At the r2SCAN+rVV10 level, InGe2Sb (I-42d) shows a hardening of the highest Raman-active phonon for 1% linear compression of 8.06 cm^-1.
According to r2SCAN, PrRhGe3 (I4mm) has a hardening of the highest Raman-active phonon for 1% linear compression of 12.8 cm^-1.
According to r2SCAN, Tm5Rh4Ge10 (P4/mbm) has a hardening of the highest Raman-active phonon for 1% linear compression of 18.3 cm^-1.
According to r2SCAN+rVV10, CuIn3Sb2Te2 (P-4m2) has a hardening of the highest Raman-active phonon for 1% linear compression of 6.61 cm^-1.
At the r2SCAN level, NbPtGe (Pnma) shows a hardening of the highest Raman-active phonon for 1% linear compression of 14.46 cm^-1.
According to r2SCAN, Pr3Ni4Ge4 (Immm) has a hardening of the highest Raman-active phonon for 1% linear compression of 13.6 cm^-1.
At the r2SCAN level, CoSi4 (I4/mmm) shows a hardening of the highest Raman-active phonon for 1% linear compression of 23.2 cm^-1.
According to r2SCAN, IrAl2Si2 (C2/m) has a hardening of the highest Raman-active phonon for 1% linear compression of 22.9 cm^-1.
According to r2SCAN, Zr4Co4Ge7 (I4/mmm) has a hardening of the highest Raman-active phonon for 1% linear compression of 12.5 cm^-1.
According to r2SCAN, AcGe2 (I41/amd) has a hardening of the highest Raman-active phonon for 1% linear compression of 7.97 cm^-1.
At the r2SCAN level, MgPt7Ge2 (I4/mmm) shows a hardening of the highest Raman-active phonon for 1% linear compression of 15.5 cm^-1.
At the r2SCAN level, alpha-ThSi2-type LaSi2 shows a hardening of the highest Raman-active phonon for 1% linear compression of 14.2 cm^-1.
At the r2SCAN level, TaFeGe (Pnma) shows a hardening of the highest Raman-active phonon for 1% linear compression of 15.2 cm^-1.
According to r2SCAN, orthorhombic IrSi has a hardening of the highest Raman-active phonon for 1% linear compression of 32.8 cm^-1.
According to r2SCAN+rVV10, In2GeTe (I-42d) has a hardening of the highest Raman-active phonon for 1% linear compression of 9.08 cm^-1.
At the r2SCAN+rVV10 level, TiGeSb (P4/nmm) shows a hardening of the highest Raman-active phonon for 1% linear compression of 14.7 cm^-1.
At the r2SCAN level, ThRu2Si2 (I4/mmm) shows a hardening of the highest Raman-active phonon for 1% linear compression of 14.3 cm^-1.
According to r2SCAN, La3Rh4Ge4 (Immm) has a hardening of the highest Raman-active phonon for 1% linear compression of 15.7 cm^-1.
At the r2SCAN level, CuGe2As3 (Cc) shows a hardening of the highest Raman-active phonon for 1% linear compression of 11.0 cm^-1.
At the r2SCAN level, Nb2NiSi2 (Immm) shows a hardening of the highest Raman-active phonon for 1% linear compression of 26.5 cm^-1.
At the r2SCAN level, HfCo2Si2 (I4/mmm) shows a hardening of the highest Raman-active phonon for 1% linear compression of 28.1 cm^-1.
According to r2SCAN, NiIr3Si2 (P-4m2) has a hardening of the highest Raman-active phonon for 1% linear compression of 23.9 cm^-1.
At the r2SCAN level, YPt2Ge (Pnma) shows a hardening of the highest Raman-active phonon for 1% linear compression of 13.16 cm^-1.